Calculated properties

Calculations on HgAsSb (P3m1, trigonal) (+2% biaxial strain in the (0001) plane) with SevenNet-0+D3(BJ) (machine-learned potential) yield an average volume per atom of 24.8 Å³ per atom.
With SG4, we obtain for Hf2Ti4AgSb (Pm, monoclinic) an average volume per atom of 18.0 Å³ per atom.